DFT results

Interstitial O in 4H-SiC (P63mc) (in its lowest form at each charge) was studied in DD-r2SCAN (remark: not checked against measurements), where its charge-state transition level (0/2-) referenced to the VBM equals 2.57 eV, its pressure coefficient of the (0/-2) charge transition level with respect to the valence band edge equals 1 meV/GPa and its pressure derivative of the (0/-2) level depth below the conduction-band minimum equals 2 meV/GPa. Within DD-r2SCAN, Ti on Hf's site next to interstitial H in monoclinic HfO2 (P21/c) (in its lowest form at each charge) (remark: the pair may not be bound; not checked against measurements) is found to have a charge-state transition level (0/2-) referenced to the VBM of 4.87 eV, a pressure coefficient of the (0/-2) charge transition level with respect to the valence band edge of 20 meV/GPa and a pressure derivative of the (0/-2) level depth below the conduction-band minimum of -12 meV/GPa. A niobium dopant on a zirconium site (NbZr) in Pb2ZrTiO6 (R3m, No. 160) was studied in r2SCAN with HSE06 band edges (remark: less sure for a partly filled d or f shell; the carriers may be the host's own; a charge may not be stable; the host's gap is unsure; this method missed its lab check), where its charge-state transition level (0/-) referenced to the VBM equals 3.36 eV and its charge-state transition level (0/-) under the CBM equals 0.52 eV. Within rev-vdW-DF2, substitutional S on the Sn site in freestanding 1T-SnS2 monolayer (remark: one charge is never the lowest in HSE06 (negative U); such values missed their lab check) is found to have a charge-state transition level (2+/+) referenced to the VBM of 0.02 eV, a charge-state transition level (2+/+) under the CBM of 1.46 eV, a vacuum-referenced (+2/+1) charge transition level of -6.92 eV, a charge-state transition level (+/0) referenced to the VBM of -0.23 eV, a charge-state transition level (+/0) under the CBM of 1.72 eV and a vacuum-referenced (+1/0) charge transition level of -7.18 eV. Within HSE06, interstitial Co in h-BN (P63/mmc) (remark: a lower state may be missing; less sure for a partly filled d or f shell; the host's gap may be too narrow; this method missed its lab check) is found to have a charge-state transition level (+/0) referenced to the VBM of 4.31 eV, a charge-state transition level (+/0) under the CBM of 1.20 eV, a charge-state transition level (0/-) referenced to the VBM of 4.82 eV and a charge-state transition level (0/-) under the CBM of 0.69 eV. Within HSE06, free-standing 2H-phase WSe₂ monolayer with one Se atom replaced by N₂ (remark: the same atoms are lower as another defect; such values missed their lab check) is found to have a charge-state transition level (+/0) referenced to the VBM of 0.22 eV, a charge-state transition level (+/0) under the CBM of 1.85 eV and a vacuum-referenced (+1/0) charge transition level of -5.25 eV. A carbon interstitial defect (C_{i}) in zinc blende SiGe (atomically ordered alloy, net magnetization 1 μB/cell (q = +1), 0 μB/cell (q = 0)) was studied in HSE06, where its charge-state transition level (+/0) referenced to the VBM equals 0.26 eV and its charge-state transition level (+/0) under the CBM equals 0.83 eV. Within r²SCAN, an Sn atom dissolved interstitially in amorphous SiO2 (lowest-energy site per supercell, averaged over supercells) (remark: not checked against measurements; a learned potential made the glass) is found to have a charge-state transition level (2+/+) referenced to the VBM of 2.46 eV and a charge-state transition level (+/0) referenced to the VBM of 3.57 eV. Within r²SCAN, N on O's site in InGaZnO4 (P2/m) (with its cations ordered, on the O site with 2 Ga + 2 Zn neighbours at a mean 1.99 Å, net spin 2 μB at charge +3 and 1 μB at charge +2) (remark: one charge is never the lowest (negative U); the spin is unsure; this method missed its lab check) is found to have a charge-state transition level (3+/2+) referenced to the VBM of 0.14 eV and a charge-state transition level (3+/2+) under the CBM of 1.65 eV. hydrogen-doped phosphorene, hydrogen on the phosphorus site, free-standing monolayer was studied in r2SCAN+rVV10 (remark: the carrier is lower when delocalised; such values missed their lab check), where its charge-state transition level (0/-) referenced to the VBM equals 1.43 eV, its charge-state transition level (0/-) under the CBM equals -0.40 eV and its vacuum-referenced (0/-1) charge transition level equals -3.77 eV. Within HSE06, B on Ga's site next to interstitial F in wurtzite GaN (P63mc) (in its lowest form at each charge) (remark: not checked against measurements) is found to have a charge-state transition level (0/-) referenced to the VBM of 1.96 eV, a pressure coefficient of the (0/-1) charge transition level with respect to the valence band edge of 10 meV/GPa and a pressure derivative of the (0/-1) level depth below the conduction-band minimum of 28 meV/GPa. Within rev-vdW-DF2, O on an outer site of S in free-standing monolayer TiS3 (remark: an unsure charge correction; such values missed their lab check) is found to have a charge-state transition level (0/2-) referenced to the VBM of 0.96 eV, a charge-state transition level (0/2-) under the CBM of -0.66 eV and a vacuum-referenced (0/-2) charge transition level of -4.62 eV. An arsenic-on-indium antisite defect (AsIn) in CuAu-I ordered InGaAs2 (chemically ordered alloy, most stable configuration at every charge state) was studied in HSE06 (remark: not checked against measurements), where its charge-state transition level (2+/+) referenced to the VBM equals 0.39 eV, its pressure coefficient of the (+2/+1) charge transition level with respect to the valence band edge equals 6 meV/GPa and its pressure derivative of the (+2/+1) level depth below the conduction-band minimum equals 98 meV/GPa. Within HSE06, interstitial titanium within the layer of free-standing single-layer 2H-WS2 (remark: the same atoms are lower as another defect; such values missed their lab check) is found to have a charge-state transition level (+/0) referenced to the VBM of 0.35 eV, a charge-state transition level (+/0) under the CBM of 2.01 eV, a vacuum-referenced (+1/0) charge transition level of -5.76 eV, a charge-state transition level (0/-) referenced to the VBM of 1.75 eV, a charge-state transition level (0/-) under the CBM of 0.62 eV and a vacuum-referenced (0/-1) charge transition level of -4.37 eV. Within DD-RSH-CAM + a hydrogenic model with r2SCAN's band mass, boron at the zinc position in wurtzite ZnO (remark: the host's gap may be too wide; this method missed its lab check) is found to have a charge-state transition level (+/0) referenced to the VBM of 3.91 eV and a charge-state transition level (+/0) under the CBM of 0.03 eV. Within HSE06, substitutional nickel (NiC) in diamond (C) (ground-state configuration in each charge state) (remark: the spin is unsure) is found to have a charge-state transition level (0/-) referenced to the VBM of 2.59 eV, a pressure coefficient of the (0/-1) charge transition level with respect to the valence band edge of 5 meV/GPa and a pressure derivative of the (0/-1) level depth below the conduction-band minimum of 0 meV/GPa. Experiment gives C (diamond, Fd-3m) a defect level above the valence band of 3 eV (for Ni, substitutional Ni, 0/- transition (acceptor), photo-EPR).